Computed values

We ran DD-r2SCAN on the Zn_Ga-Be_Ga complex in wurtzite GaN (most stable configuration of each charge state) (remark: the pair may not be bound; not checked against measurements) and found that its lowest of the three principal elastic dipole components, charge -2, Fermi level pinned to the VBM (positive = lattice dilation) is -7.6 eV, its middle of the three eigenvalues of the elastic dipole P, charge state q = -2, Fermi level pinned at the VBM, P > 0 for expansion is -6.8 eV and its maximum eigenvalue of the elastic dipole tensor P_ij for q = -2 and E_F = E_VBM (positive = expansive) is -1.6 eV.
When the surface step SiH3CH3* → CH3* + SiH3* on Si-terminated C54-TiSi2(111) with a preadsorbed Cl coverage of 10.3 nm⁻² (slab cell with a surface area of 1.36 nm²) is calculated with RPBE//rev-vdW-DF2 (remark: the layer has a lower arrangement that the search missed; the barrier may be too high, as the path starts above the reactants' lowest state; the surface itself rearranges; counts from the reactant's rearranged layer; the top may be too high, as its layer is in a higher form than the reactant's; may include a further rebuilding of the surface; it binds differently on the clean surface), the ΔE_a,app (covered − clean), with gas-phase reference states is 3.17 eV.
When a Si vacancy near the SiO2/4H-SiC(1-100) interface (1.0 Å into 4H-SiC from interface 1, site bonded to 3 C + 1 O) is calculated with HSE (remark: one site in one model; the defect moves or rebonds away from this site; includes a wider rearrangement of the stack; its rebonding leaves an atom further out short of a bond; not converged with the cell's size; this method missed its lab check), the effective U for charge state -1 is 1.47 eV and the effective U for charge state -2 is 0.04 eV.
When (001)-oriented polar orthorhombic Hf0.5Zr0.5O2 (space group Pca2_1) between short-circuited vanadium-terminated VN(111) electrodes (8 cation planes thick, ordered alloy, rock-salt VN strained to fit the film, abrupt single-domain model, polarization counted from cubic fluorite, polarized from bottom to top, with one O moved from the film's outermost layer into the electrode at the top interface, one per 79 Å², neutral cell) is calculated with r2SCAN+rVV10 (remark: not checked against measurements; an electrode reconstructed; the vacancy moved or changed its form; the defect may be spread over several sites), the relaxed d_min(O–N) for the moved O is 2.68 Å.